We ran GGA-PBEsol on LaAuS2 (space group Pmma) and found that its compression modulus is 53 GPa.

We ran r2SCAN+SOC on YHfN (space group P-6m2) and found that its cell volume per atom is 17.5 Å³ per atom.